Calculated properties

| compound | space group | theory | magnitude of e²qQ/h at the B site [MHz] | position of the highest-frequency peak in the boron NQR spectrum [MHz] |
|---|---|---|---|---|
| Fe2GaO2(BO3) | Pbam | r2SCAN+U | 2.57 | 1.28 |